{"compound": "Cu2PdF6", "space_group": "C2/c", "method": "DFT (r2SCAN)", "electron effective mass along the b axis [m_0]": 4.0, "effective electron mass at 7° to the a* axis [m_0]": 4.3, "effective mass m_n* for electrons 7° away from the c axis [m_0]": 16}
{"compound": "Bi6IrO12", "space_group": "R-3", "method": "DFT (r2SCAN)", "electron effective mass in the ab plane [m_0]": 8.6, "electron effective mass along the c axis [m_0]": 3.6}
{"compound": "CuNi2(PO4)2", "space_group": "P21/c, No. 14", "method": "r2SCAN+U", "effective electron mass at 12° to the a* axis [m_0]": 3.7, "electron effective mass along the b axis [m_0]": 6.5, "effective mass m_n* for electrons 12° away from the c axis [m_0]": 30}
{"compound": "C8H18ClLiN2O4", "space_group": "Fdd2, No. 43", "method": "r2SCAN+rVV10", "electron effective mass along the c axis [m_0]": 3.7, "electron effective mass along the b axis [m_0]": 4.6, "conduction-band effective mass along a [m_0]": 5.0}
{"compound": "NaMn(SO4)2", "space_group": "P-1, No. 2", "method": "r2SCAN+U", "electron m* at 8° relative to the a axis [m_0]": 4.2, "electron effective mass at 9° from the normal to the ac plane [m_0]": 19}
{"compound": "AgInSiSe4", "space_group": "I-4, No. 82", "method": "r2SCAN+rVV10", "electron effective mass in the ab plane [m_0]": 0.20, "electron effective mass along the c axis [m_0]": 0.23}
{"compound": "LaZnPO", "space_group": "P4/nmm", "method": "DFT (r2SCAN)", "electron effective mass in the ab plane [m_0]": 0.20, "electron effective mass along the c axis [m_0]": 1.2}
{"compound": "BaCaSn", "space_group": "P4/nmm", "method": "DFT (r2SCAN)", "electron effective mass in the ab plane [m_0]": 0.16, "electron effective mass along the c axis [m_0]": 1.3}
{"compound": "Sr6YMn(BO3)6", "space_group": "P-1, No. 2", "method": "r2SCAN+U", "conduction-band effective mass along a [m_0]": 16}
{"compound": "Pa2Am4O11", "space_group": "C2", "method": "DFT (r2SCAN)", "effective electron mass at 19° to the a* axis [m_0]": 4.4, "electron effective mass along the b axis [m_0]": 7.5, "effective mass m_n* for electrons 19° away from the c axis [m_0]": 12}
{"compound": "CsAgTiO3", "space_group": "C2/c, No. 15", "method": "DFT (r2SCAN)", "effective electron mass at 9° to the a* axis [m_0]": 0.32, "electron effective mass along the b axis [m_0]": 1.3, "effective mass m_n* for electrons 9° away from the c axis [m_0]": 1.8}
{"compound": "PbFe3(CO3)4", "space_group": "C2, No. 5", "method": "r2SCAN+U", "effective mass m_n* for electrons 8° away from the c axis [m_0]": 3.8, "electron effective mass along the b axis [m_0]": 4.1, "effective electron mass at 8° to the a* axis [m_0]": 9.3}